## B2 Co4 Ge1 La2 Si1 (space group Amm2)
rev-vdW-DF2 results
remark: doubtful: it includes the strain energy of another functional's geometry
mixing enthalpy with respect to I4mm LaCo2BGe and I4mm LaCo2BSi: 1.813 meV per atom